Simulation summary

DFT-PBEsol run on orthorhombic Ti6TaCo5 (001) [Immm], 12.6 Å film finished: near-Fermi-level density of states (DOS, window half-width ≈ 0.2 eV) = 1.019 states/eV per atom, max. atomic spin moment ms = 0.000 μ_B
DFT (LDA) run on monoclinic Pb4S2SeTe [C2], neutral Pb interstitial (Pb_{i}), 32-atom cell, from the pure elements (remark: doubtful: it includes the strain energy of another functional's geometry) finished: formation energy E_f = 1.18 eV
hybrid DFT (HSE06) run on Ti2Al3 [P4/m], (110) surface, 8.9 Å film finished: calculated Eg = 0.00 eV
SevenNet-l3i5 (machine-learned potential) run on monoclinic Mg2AgInS4 [Cm], neutral S vacancy (V_{S}) (next to 1 Ag, 2 In and 1 Mg), 32-atom cell, from the pure elements finished: formation energy E_f = 2.30 eV